{"formula": "CdZnTe₂", "sg": "Pmn2₁, No. 31", "case": "-1% biaxial strain parallel to (001)", "xc": "DFT-r2SCAN", "longest distance from Zn to its first shell of neighbours [Å]": 2.678, "strain normal to the (001) plane [%]": 0.645}
{"formula": "MgCdZn₂O₄", "sg": "Cm, No. 8", "case": "uniaxial strain ∥ [010]: +3%", "xc": "DFT-PBEsol", "longest distance from Zn to its first shell of neighbours [Å]": 2.033, "mean transverse strain [%]": -1.170}